Calculated properties

collision-limit rate theory on r²SCAN-D4//ωB97X-D3(BJ) predicts that the gas-phase ligand exchange InCp + AlCl3 → InCl + AlCpCl2 (remark: not checked against measurements; no saddle was found, and the real rate may be far lower; one step's saddle wasn't found in DFT) has a log10 of an upper bound on the rate constant in cm³ molecule⁻¹ s⁻¹ (100 °C, high-pressure limit) of -12.6, a log10 of an upper bound on the rate constant in cm³ molecule⁻¹ s⁻¹ (200 °C, high-pressure limit) of -11.8, a log10 of an upper bound on the rate constant in cm³ molecule⁻¹ s⁻¹ (300 °C, high-pressure limit) of -11.3 and a log10 of an upper bound on the rate constant in cm³ molecule⁻¹ s⁻¹ (400 °C, high-pressure limit) of -10.9.